Calculated properties

We ran r2SCAN+rVV10//rev-vdW-DF2 on Mo(110) with adsorbed MoO2Cl (remark: the same calculation in rev-vdW-DF2 missed its lab check on binding energies; some starts fell apart, so it may be short-lived) and found that its harmonic ΔG_ads at 200 °C, 10 Pa is -4.47 eV, its harmonic ΔG_ads at 300 °C, 10 Pa is -4.17 eV and its harmonic ΔG_ads at 400 °C, 10 Pa is -3.88 eV.

When gaseous GaH2I (name: dihydridoiodogallium) is calculated with B2GP-PLYP-D3(BJ)//ωB97X-D3(BJ) (remark: not checked against measurements), the IP_ad is 9.23 eV and the AEA is 0.88 eV.

When the complex formed by C substituting for O and the H interstitial in monoclinic HfZrO4 (#7) (polar orthorhombic phase, Hf and Zr in alternate (001) planes, charge 0, spin 1/2, on the O site with 2 Hf and 1 Zr at a mean 2.11 Å, about C1 symmetry, nucleus: Zr with 6 O at 2.05 to 2.29 Å and 1 C at 2.30 Å, 2.3 Å from the atom with the most spin) is calculated with r2SCAN on HSE06 geometries (remark: this charge is never the stable one; the isotropic part is numerically unsure by about 3 MHz; the isotropic part lacks core polarization; in a test radical the isotropic part was over 25% off the all-electron value), the ⁹¹Zr isotropic hyperfine coupling constant is -55.0 MHz.

We ran RPBE//rev-vdW-DF2 on RuAl(110) slab with Al/Ru termination and a NH adsorbate layer (surface cell area 1.01 nm²) (remark: not checked against measurements) and found that its ΔE_f per adsorbate at 1.0 nm^-2 vs. NH3(g) and H2(g), mean is -0.01 eV, its ΔE_f per adsorbate at 3.9 nm^-2 vs. NH3(g) and H2(g), mean is -0.01 eV, its ΔE_f per adsorbate at 5.9 nm^-2 vs. NH3(g) and H2(g), mean is 0.04 eV, its ΔE_f per adsorbate at 7.9 nm^-2 vs. NH3(g) and H2(g), mean is 0.10 eV, its ΔE_f per adsorbate at 9.9 nm^-2 vs. NH3(g) and H2(g), mean is 0.18 eV and its ΔE_f per adsorbate at 11.8 nm^-2 vs. NH3(g) and H2(g), mean is 0.25 eV.

When the etch step CH3Cl(g) → CH3 (on 1 Ti) + Cl (on 1 Ti) (CH3Cl breaking its C-Cl bond) on bare C54-TiSi2(001) (1.57 nm² surface cell) is calculated with rev-vdW-DF2//r2SCAN+rVV10 (remark: not checked against measurements; its electronic state is in doubt; the surface is metastable, as it has a lower form), the reactant adsorption energy before reaction (negative means binding) is -0.76 eV.

We ran TASK on r2SCAN geometries on 4H-SiC (P63mc) with As on 6.25% of the Si sites (3.0×10²¹ cm⁻³) (periodic array of neutral dopants, site beside 4 C (quasi-cubic), at the undoped r2SCAN lattice, site symmetry 3m, no spin-orbit coupling) (remark: not checked against measurements; another form is close in energy, and other methods may prefer it) and found that its penetration of the Fermi level into the rigid conduction band of the undoped host filled with as many electrons is 0.608 eV and its electronic density of states at E_F from the undoped band structure, rigidly filled with the same number of conduction electrons is 1.1e+22 per eV per cm³.

When the reaction La* + 3 F* + N2H4(g) → La vacancy + LaF3(N2H4)(g) at a top La atom (originally bonded to 9 F) on (0001) LaF3 (1.33 nm² surface cell) is calculated with rev-vdW-DF2//r2SCAN+rVV10 (remark: not checked against measurements), the overall reaction energy per removed atom is 4.31 eV.

We ran LAK ΔSCF on r2SCAN geometries on the O atom (of those within 4 Å) whose 1s level changes most at an O vacancy holding one H (charge -1; with two electrons trapped on metals) in amorphous ternary oxide containing gallium and zinc in a mole ratio of 1 to 2 (remark: not checked against measurements; a learned potential made the glass; some sites may ionize in a larger cell; some sites include a lasting rearrangement of the glass; most sites are probably less stable than at charge +1) and found that its O 1s XPS BE shift variability between sites (1 SD, n = 5) is 0.44 eV.

We ran transition-state theory on rev-vdW-DF2//r2SCAN+rVV10 on the reaction Mo(NtBu)2(NMe2)2 → Mo(NtBu)2(NMe2)* + NMe2* (Mo(NtBu)2(NMe2)2 = bis(tert-butylimido)bis(dimethylamido)molybdenum) at a full inhibitor layer of butylphosphonic acid (bound by BuPO3H2 → PC4H10O3* + ½ H2; 5.6 per nm²), less one molecule per cell, on bare TiN(100) (1.78 nm² cell, gas at 10 Pa) (remark: not checked against measurements; from a constrained structure, not a true saddle; the final products' energy is unknown; with estimated vibrations) and found that its log10(net TOF / s⁻¹) at 150 °C, without competing reactions is -89.2, its log10(net TOF / s⁻¹) at 250 °C, without competing reactions is -73.5 and its log10(net TOF / s⁻¹) at 350 °C, without competing reactions is -62.9.

When the dissociative (e,2e) reaction of gas-phase SF6 leading to neutral SF5 and the F⁺ ion is calculated with B2GP-PLYP-D3(BJ)//ωB97X-D3(BJ) (remark: not checked against measurements), the thermochemical threshold at 0 K is 21.61 eV.

When polar orthorhombic (Pca21) ZrO2 with Ca on 3.12% of the cation sites and compensating vacancies on 1.56% of the O sites ((001) layer under equibiaxial strain of +2%, one Zr31CaO63 special quasi-random cell, domain-wall-free switching through Pbcm with oxygen displaced across the cation layers) is calculated with r2SCAN+rVV10 (remark: this method missed its lab check; real films switch at far lower fields), the intrinsic E_c from the steepest slope of the path (forward) is 14.2 MV/cm and the theoretical intrinsic coercivity from the steepest slope of the polarization-reversal path, backward is 14.2 MV/cm.

When a C atom (bonded to 2 H, O and C) of intact adsorbed BuOH on dried amorphous SiO2, with strained, exposed Si and 1.4 free OH per nm² (coverage 0.69 per nm²) is calculated with r2SCAN ΔSCF on r2SCAN+rVV10 geometries (remark: its lab check passed, but had no case like this; one small patch, and a learned potential made the glass; the surface is metastable, as it has a lower form), the C 1s binding energy (referenced to the vacuum level of the adsorbate-free surface, calibrated to one measured line) is 293.22 eV.